First-principles data

r2SCAN+rVV10 gives Zn₂CdMgSe₄ in I-42m a crystallographic density D_x of 4.90 g/cc, an E_hull (compound itself excluded from the hull) of 22 meV/atom and a cohesive energy per atom of 3.11 eV per atom. r2SCAN+D4 predicts that ScGeTe3 in P21/m has a crystallographic density D_x of 5.55 g/cc, an E_hull (compound itself excluded from the hull) of 73 meV/atom and an electronic density of states at the Fermi level N(E_F) of 0.37 per eV per atom. r2SCAN+U predicts that Mo₂Ca₃O₇ in Cc has a crystallographic density D_x of 4.62 g/cc and an E_hull (compound itself excluded from the hull) of 10 meV/atom. r2SCAN+rVV10 predicts that Ga₁₄Au₈K in I4/mmm has a crystallographic density D_x of 9.68 g/cc, an E_hull (compound itself excluded from the hull) of 13 meV/atom, a cohesive energy per atom of 3.44 eV per atom and an electronic density of states at the Fermi level N(E_F) of 0.30 per eV per atom. r²SCAN predicts that LaSrC₄ in C2/m has a crystallographic density D_x of 4.25 g/cc, a cohesive energy per atom of 6.24 eV per atom and an electronic density of states at the Fermi level N(E_F) of 0.19 per eV per atom. r²SCAN gives BaAu2SnTe4 in P-421c a crystallographic density D_x of 6.82 g/cc, an E_hull (compound itself excluded from the hull) of 36 meV/atom and a cohesive energy per atom of 3.27 eV per atom. GGA-PBEsol predicts that Tb2MgNi6Al8Si in Cmmm has a crystallographic density D_x of 5.79 g/cc and an electronic density of states at the Fermi level N(E_F) of 0.36 per eV per atom. When Na2SO3 (P-3) is measured, the density is 2.633 g/cm³ (given as specific gravity) and the cohesive energy is 2364 kJ/mol (298 K). r2SCAN+rVV10 gives sodium sulfite in P-3 a crystallographic density D_x of 2.77 g/cc, an E_hull (compound itself excluded from the hull) of 61 meV/atom and a cohesive energy per atom of 4.16 eV per atom.